Ba3La3As2PSe3 [Cm]; MACE-MPA-0 (machine-learned potential); transverse speed of sound in a polycrystal 2.400 km/s; elastic Debye temperature 247.3 K
CuBSSe [I2_12_12_1, #24], neutral sulfur-on-boron antisite (SB), vs. pure elements, 32 atoms/cell; HSE (remark: doubtful: it includes the strain energy of another functional's geometry); formation energy 4.06 eV
Zn3CdHgSeTe4 [Pm, #6]; PET-OMat-S (machine-learned potential); volume 31.1 Å³ per atom
Ti4CoBi2 [I4/mcm, #140], (101) face, d_slab = 6.5 Å; GGA-PBEsol; mean distance to the nearest neighbour 2.472 Å; distance between the film's outermost nuclei 5.721 Å; shortest distance between two atoms 2.181 Å
Ta3Mo [P2_1/m, #11], (001) face, d_slab = 11.0 Å; GGA-PBEsol; surface energy 3.04 J/m²
La2Pd4ZnAl3 [C222, #21], yttrium-for-lanthanum substitution (YLa), 1 in every 8 substituted; vdW-DF3-opt1 (remark: doubtful: it includes the strain energy of another functional's geometry); substitution energy 0.07 eV
YRuSb2 [P4/nmm, #129], (101) face, d_slab = 11.8 Å; HSE; density of states within about 0.2 eV of the Fermi level 0.237 states/eV per atom
scandium(III) sulfide (Sc2S3) [C2/c, #15], neutral oxygen in an interstitial position (O_{i}), 30-atom cell, Sc-rich growth conditions; LDA (remark: doubtful: it includes the strain energy of another functional's geometry); formation energy -1.67 eV
CoPtAl6 [Cm]; GGA-PBEsol; volume 15.0 Å³ per atom
BaIrPdO6 [P312, #149], (11-20) face, d_slab = 10.5 Å; HSE12s; net magnetic moment 0.00 μB per atom
Au4Cu4Ge [I4/mmm, #139]; GGA-PBEsol; density of states within about 0.2 eV of the Fermi level 0.311 states/eV per atom
Ca2TiSiSe2O12 [C2, #5]; GGA-PBEsol; mean electron effective mass 0.73 electron masses